DFT results

| compound | symmetry | system | functional | electron work function [eV] |
|---|---|---|---|---|
| (112̄0)-oriented Ti₃VC₂Sb₂ surface | #156 | thickness t = 8.0 Å | DFT-r2SCAN | 4.15 |